DFT results

Zr6Se3S in No. 38 by r2SCAN meta-GGA → E_mix (ref. Zr3Se2 and Zr3S2, both I4/mmm) 8.538 meV/atom